Within r2SCAN+rVV10, HfI4 adsorbed on a full inhibitor layer of 3-hexyne (bound by hexyne → C6H9* + ½ H2; 2.7 per nm²), less one molecule per cell, on clean Cu(111) surface (1.48 nm² periodic slab model) (remark: not checked against measurements; the inhibitors move aside, over an unknown barrier) is found to have a molecular adsorption energy (negative if bound) of -2.72 eV.